Compound; Symmetry; System; Method; Remark; Result
AlZn2Ti5; I4/mmm, No. 139; (100) face, 9.9 Å thick film; WC; doubtful: it includes the strain energy of another functional's geometry; surface energy per unit area 2.14 J/m^2
In2Pd4Ti3; P-3m1, No. 164; (10-10) face, 11.5 Å thick film; DFT-HSE06; -; work function Φ 4.08 eV
Fe2EuSi2; I4/mmm, No. 139; Mn incorporated on the Fe sublattice (MnFe), 1 out of 10; DFT-PBEsol; -; "DOS near E_F (about ±0.4 eV) 1.968 states/eV per atom; spin polarization ratio near the Fermi energy 49.35 %; net spin magnetic moment per cell 36.88 μ_B; largest local spin magnetic moment μ_spin 6.571 μ_B"
In4SrBa3P4; I4mm, No. 107; -; DFT-r2SCAN; -; "DOS near E_F (about ±0.4 eV) 0.254 states/eV per atom; G_VRH 19.02 GPa; VRH-averaged elastic modulus E 48.02 GPa; ω_max(Γ) of the simulation cell 329.9 cm⁻¹; ΔE_mix vs. P4/nmm SrInP and P4/nmm BaInP 10.50 meV per atom; Poisson's ratio (Voigt–Reuss–Hill average) 0.262"
CaGeTe2; Pm, No. 6; B incorporated on the Ge sublattice (BGe), 1 out of 8; DFT-r2SCAN; -; "lattice constant a 4.545 angstrom; lattice constant b 4.311 angstrom; c 6.343 angstrom; avg. dopant–NN distance (3 neighbors) 2.273 angstrom; relative change in volume per atom -0.711 %"
NbTiZr2N4; P4mm, No. 99; O incorporated on the N sublattice (ON) (next to 4 Nb, 1 Ti and 1 Zr), 1 out of 16; DFT-r2SCAN; -; substitution energy E_sub -1.09 eV
VMnNi14; P4/mmm; neutral V-on-Ni antisite (site 5 of 5), 32-atom cell; r2SCAN+rVV10; doubtful; "DOS near E_F (about ±0.4 eV) 1.015 states/eV per atom; spin polarization ratio near the Fermi energy -45.02 %; net spin magnetic moment per cell 18.23 μ_B; largest local spin magnetic moment μ_spin 3.620 μ_B"
AgWZr; P4/nmm, No. 129; -; DFT-r2SCAN; -; DOS near E_F (about ±0.4 eV) 0.594 states/eV per atom